In5KS8 [C2/m] / HSE03 / computed widest gap near the Fermi level 2.222 eV / computed gap between filled and empty levels 2.222 eV
Si6CGe5 [Pm], As substitutional on Ge (site 2 of 5), 1 out of 20 / DFT-PBEsol / density of states within about 0.4 eV of the Fermi level 0.099 states/eV per atom
(001)-oriented GaTi surface [I41/amd], 4.8 Å slab / hybrid DFT (HSE06) / computed band gap 0.00 eV
Al3CuAg3 [I4mm], Pb substitutional on Ag (next to 4 Ag, 5 Al and 4 Cu), 1 out of 15 / MS-PBEl (remark: doubtful: it includes the strain energy of another functional's geometry) / substitution energy 1.93 eV
beta-indium(II) selenide [P63/mmc], Ir substitutional on In, 1 out of 16 / vdW-DF2 (remark: doubtful) / net spin moment of the cell 0.209 μB / largest spin moment on one atom 0.128 μB
Cs2Li3At5 [C2/m], (010) surface, 4.8 Å film / hybrid DFT (HSE06) / computed smallest direct gap 4.357 eV
Mn4ScLuC4 [F222] / SOGGA11 / volume 11.3 Å³/atom
W5V5Ti2 [P3m1] / DFT (r2SCAN) / lattice constant a 4.365 Å / lattice constant c 10.79 Å
VRuCoGa [F-43m], Ti substituting for V, 1 in 8 / DFT-PBEsol / density of states within about 0.4 eV of the Fermi level 0.853 states/eV per atom / spin polarisation near the Fermi level 45.11 % / net spin moment of the cell 6.737 μB / largest spin moment on one atom 0.736 μB
Zn2Cs2STe2 [C2/m] / DFT-PBEsol / mean electron effective mass 0.33 m_e
CuCoSr2P2 [P-6m2] / DFT (r2SCAN) / density of states within about 0.2 eV of the Fermi level 0.546 states/eV per atom / spin polarisation near the Fermi level -68.09 %
Sc3NiAu2 [P4/mmm], Pt substituting for Au, 1 in 8 / vdW-DF-cx / density of states within about 0.4 eV of the Fermi level 0.764 states/eV per atom
(111)-oriented Pt3Rh surface [Pm-3m], 9.0 Å slab / PET-MAD-S 1.6 (machine-learned potential) / surface energy 1.80 J/m2
ordered Mg0.2Hg0.8Se [I-4m2] / PET-MAD-S 1.6+D3(BJ) (machine-learned potential) / formation energy -0.49 eV/atom
Ni2Ti6N [C2/m] / DFT (r2SCAN) / lattice constant a 10.18 Å / lattice constant b 3.006 Å / lattice constant c 8.246 Å / density 5.513 g/cm³ / mean distance to the nearest neighbour 2.234 Å / β of the conventional cell 90.95 °
Cd5MgS2Se4 [Cm] / PET-OMAD-S (machine-learned potential) / formation energy -0.71 eV/atom
(110)-oriented L21 InAu2Y surface, 7.3 Å slab / DFT (LDA) / density of states within about 0.2 eV of the Fermi level 0.493 states/eV per atom
δ-Ni2Al3, Sn substitutional on Al (11-fold site), 1 out of 18 / rev-vdW-DF2 / density of states within about 0.4 eV of the Fermi level 0.272 states/eV per atom
MoW2NbS8 [Pmm2], Ta substitutional on W (site 2 of 2), 1 out of 4 / rev-vdW-DF2 / lattice constant a 3.233 Å / lattice constant b 12.16 Å / lattice constant c 5.602 Å / mean distance from the doped site to its 6 nearest neighbours 2.453 Å / change in volume per atom 1.179 %
NpCu2Ge2 [I4/mmm], (100) surface, 4.0 Å film / DFT (LDA) / net magnetic moment 0.80 μB/atom
Pb4SnS4Se [Cm], (010) surface, 8.4 Å film / HSE03 / electron affinity 3.13 eV
perovskite strontium ferrate(IV), Ir substitutional on Sr, 1 out of 8 / DFT-PBEsol / substitution energy 8.39 eV
Sn2MnZr3Hf3 [P-62m] / r²SCAN+rVV10 / formation energy -0.38 eV/atom
ordered PtS0.4Se1.2Te0.4 [P1], Sb substitutional on Te (site 1 of 2), 1 out of 4 / rev-vdW-DF2 / density of states within about 0.4 eV of the Fermi level 0.254 states/eV per atom
(100)-oriented Ag2MgGeTe4 surface [I-42m], 6.3 Å slab / DFT (r2SCAN) / surface energy 0.20 J/m2
AlMo2Ti [F-43m] / DFT-PBEsol / volume 15.2 Å³/atom
ZrCoPt2 [I4/mmm], (100) surface, 7.8 Å film / v2-sregTM / net magnetic moment 0.34 μB/atom
ScGeSb3Te7 [P3m1] / DFT (r2SCAN) / computed widest gap near the Fermi level 0.389 eV / computed gap between filled and empty levels 0.389 eV
akimotoite (MgSiO3) [R-3], Pb substituting for Si, 1 in 8 / hybrid DFT (HSE06) / computed widest gap near the Fermi level 5.239 eV / computed gap between filled and empty levels 5.239 eV; vs experiment: undoped MgSiO3 (enstatite, Pbca): band gap = 8.8 eV (300 K, normal-incidence specular reflectance)
SmTlSe2 [R-3m], (11-20) surface, 4.2 Å film / mBEEF / computed band gap 0.22 eV
NaTePO5 [P-1] / DFT (r2SCAN) / mean electron effective mass 1.27 m_e
ordered In0.625Ga0.375Te0.5Se0.5 [Cm] / r²SCAN+D3(BJ) / formation energy -0.48 eV/atom